Simulation summary

Within HSE06, ordered Ba0.5Ca0.5C2N2S2 (C2) is found to have a mean Ba-site bond distance (CN = 8) of 3.076 angstrom.
Ba2SiF8 (C2/m) was studied in r2SCAN, where its mean Ba-site bond distance (CN = 8) equals 2.690 angstrom.